DFT results

Within r2SCAN+rVV10, against HSE06's band edges, the H interstitial in Cs2 F6 Te1 in #159 is found to have a H$_i$ donor level below the CBM of 2.22 eV, an acceptor charge transition level referenced to the VBM of 3.70 eV and a min(E$_T$ − E$_V$, E$_C$ − E$_T$) for the deepest defect level of 2.22 eV.

Within r2SCAN, against HSE06's band edges, interstitial H in Rb4HfO4 in P-421c is found to have a H$_i$ donor level below the CBM of 1.18 eV, an acceptor charge transition level referenced to the VBM of 3.28 eV and a min(E$_T$ − E$_V$, E$_C$ − E$_T$) for the deepest defect level of 1.18 eV.

The H interstitial in cubic spinel ZnAl$_2$S$_4$ was studied in r2SCAN+rVV10, against HSE06's band edges, where its H$_i$ donor level below the CBM equals 1.14 eV, its acceptor charge transition level referenced to the VBM equals 2.28 eV and its min(E$_T$ − E$_V$, E$_C$ − E$_T$) for the deepest defect level equals 1.14 eV.

A H self-interstitial in Be1 H4 K2 in #11 was studied in r2SCAN+rVV10, against HSE06's band edges, where its H$_i$ donor level below the CBM equals 2.32 eV, its acceptor charge transition level referenced to the VBM equals 3.42 eV and its min(E$_T$ − E$_V$, E$_C$ − E$_T$) for the deepest defect level equals 2.32 eV.

Within r2SCAN, against HSE06's band edges, the H interstitial in In1 Na1 S2 in #166 is found to have a H$_i$ donor level below the CBM of 0.24 eV, an acceptor charge transition level referenced to the VBM of 2.56 eV and a min(E$_T$ − E$_V$, E$_C$ − E$_T$) for the deepest defect level of 0.24 eV.

The H interstitial in spinel HgAl$_2$S$_4$ was studied in a hydrogen-like model (on r2SCAN's band mass), where its H$_i$ donor level below the CBM equals 0.01 eV and its min(E$_T$ − E$_V$, E$_C$ − E$_T$) for the deepest defect level equals 0.01 eV.

Interstitial H in GeO(SO4) in C2/c was studied in r2SCAN, against HSE06's band edges, where its H$_i$ donor level below the CBM equals 1.24 eV, its acceptor charge transition level referenced to the VBM equals 5.56 eV and its min(E$_T$ − E$_V$, E$_C$ − E$_T$) for the deepest defect level equals 1.24 eV.

The H interstitial in Ge2 N3 Na1 in #9 was studied in a hydrogen-like model (on r2SCAN's band mass), where its H$_i$ donor level below the CBM equals 0.04 eV and its min(E$_T$ − E$_V$, E$_C$ − E$_T$) for the deepest defect level equals 0.04 eV.